Calculated properties

Calculations on trigonal PtSeTe in P3m1 (at 3 GPa) with rVV10 yield a calculated E_gap of 0.00 eV. Calculations on trigonal TaNbCN in P3m1 (-1.2% biaxial strain in the (10-10) plane) with PBEsol yield a calculated E_gap of 0.00 eV. Calculations on trigonal WMoC in P3m1 with PBE yield a calculated E_gap of 0.00 eV. Calculations on rhombohedral CdFeOS in R3m with optB88-vdW yield a calculated E_gap of 0.00 eV. With PBE, we obtain for PtNiSn in P63/mmc (at 10 GPa) a calculated E_gap of 0.00 eV. Calculations on trigonal ordered Sn3.5Ge1.5C in P3m1 with TPSS yield a calculated E_gap of 0.00 eV. Experiment gives NbC (phase not stated) a band gap of 0 eV (a metal, no gap). With optB88-vdW, we obtain for NbC in R3m a calculated E_gap of 0.00 eV. Calculations on trigonal ordered CdS0.5Se0.5 in P3m1 (+1% uniaxial strain along [0001]) with HSE06 yield a calculated E_gap of 1.76 eV. Experiment gives unstrained Ta2O5 (phase not stated) a band gap of 4.0 eV. Calculations on monoclinic Ta2O5 in Cm (+3% shear strain between [010] and [001]) with HSE06@PBE yield a calculated E_gap of 4.98 eV. With HSE06@PBE, we obtain for Cs2AgSbCl6 double perovskite in Fm-3m a calculated E_gap of 2.15 eV. Calculations on tetragonal ordered ZnS0.5Se0.5 in P-4m2 (+0.8% biaxial strain in the (110) plane) with HSE06 yield a calculated E_gap of 2.58 eV. With HSE06@PBE, we obtain for tetragonal CdSnO2 in P4mm a calculated E_gap of 1.12 eV. Calculations on PbTiO3 in Amm2 (on the lattice of PbZrO3) with PBE yield a calculated E_gap of 2.44 eV. With PBE, we obtain for rhombohedral Hf2Zr2CN2 in R3m (+1.5% biaxial strain in the (0001) plane, other dimensions held) a calculated E_gap of 0.00 eV. Calculations on Heusler MgNi2In (-0.75% biaxial strain in the (001) plane) with PBEsol yield a calculated E_gap of 0.00 eV. Calculations on Zn2SiGeN4 in Pc (-1% biaxial strain in the (001) plane) with LDA yield a calculated E_gap of 3.07 eV. Calculations on trigonal ordered Bi2Se0.75S0.25 in P3m1 (+0.8% uniaxial strain along [0001]) with PBE yield a calculated E_gap of 0.00 eV. Calculations on orthorhombic SrHfMn2Ga10 in Pmmm with LDA yield a calculated E_gap of 0.00 eV. Calculations on Ni2CuSn in F-43m (at 1.5 GPa) with PBEsol yield a calculated E_gap of 0.00 eV. With HSE06, we obtain for InAl2P3 in P3m1 (at 6 GPa) a calculated E_gap of 1.81 eV. Calculations on Si2GeO6 in C2 with B3LYP yield a calculated E_gap of 7.06 eV. Calculations on zinc blende SnC with GW (G0W0@PBE) yield a calculated E_gap of 1.25 eV. With PW91, we obtain for tetragonal CdTi4P4S in I4/mmm a calculated E_gap of 0.00 eV. Calculations on rhombohedral HgCdC2O6 in R-3 with r2SCAN+D4 yield a calculated E_gap of 1.88 eV.